Calculated properties

With r²SCAN+rVV10, we obtain for Cu2Ag2Sn in P4/m a density of 9.72 g/cm³, an energy above competing phases of 114 meV/atom, a cohesive energy of 3.51 eV/atom and a states at Fermi level of 0.26 per eV per atom.

Calculations on Li3Ti4Pd2Pt2In3Sn in Cm with HSE06 with spin-orbit coupling yield an excess of the least direct gap over the band gap by HSE06 with spin-orbit coupling of 0.09 eV and a narrowing of HSE06's band gap by spin-orbit coupling of 0.00 eV.

With HSE06 hybrid DFT, we obtain for rhombohedral AlScO3 in R3m a calculated band gap of 5.89 eV.

With r2SCAN meta-GGA, we obtain for tetragonal Cu2LaP2 in I4/mmm a logarithmic mean energy of the phonons that couple in r2SCAN of 13.7 meV, a London penetration depth without defects of 56 nm, a coherence length without defects in r2SCAN of 723 nm and a product of λ and the phonons' mean square energy in r2SCAN of 185 meV².

Calculations on a (110) slab of orthorhombic Ga2Ca2O5 in Ima2 with r2SCAN meta-GGA yield a surface energy of 1.38 J/m2.

Calculations on monoclinic Mn3SbTe2 in Cm (wavelength: 633, thickness: 10) with r2SCAN meta-GGA yield a yellowness b* of -4, a chroma C* of 4, a share of sunlight that a flat surface absorbs of 70 %, a transmittance of daylight through a film 10 nm thick of 56 %, a width of the hyperbolic range of photon energy of 0.51 eV and a contrast of the reflectance between polarisations at 633 nm of 9 points.

With r2SCAN meta-GGA, we obtain for monoclinic PdFeSb2Te2 in P21 (remark: the magnetic order is undecided) a net magnetic moment of 0.32 μB/atom.

With r2SCAN meta-GGA, we obtain for monoclinic Nb3Ta3O10F8 in Cm a formation energy of -3.19 eV/atom.